First-principles data

| Formula | Symmetry | Theory | Energy separation to the next band at the valence band maximum [eV] |
|---|---|---|---|
| ordered Ga$_{0.5}$Al$_{0.5}$N | Pmc2$_1$ | a calculation of effective masses (r2SCAN on HSE06's structure, without spin-orbit coupling) | 0.02 |